Calculated properties

r2SCAN run on α-Hf, dilute Zr impurity finished: solution energy of Zr on the Hf site = 0.03 eV, E_sol(Zr_Hf) at the solubility limit = 0.07 eV, volume change per Zr atom substituting for Hf = 1.1 Å3